At the one-shot HSE06 on r2SCAN+rVV10 orbitals and geometries level, a free-standing (110) slab of polar orthorhombic (Pca21) HfO$_2$ with 8 cation layers (c as the polar axis, biaxial strain of +3%, no adsorbates) (remark: not checked against measurements; the k-mesh can miss a band edge) shows an IP (average of both sides) of 6.89 eV, an electron affinity averaged over both surfaces of 1.45 eV and a calculated bandgap energy (counting any surface states) of 5.45 eV.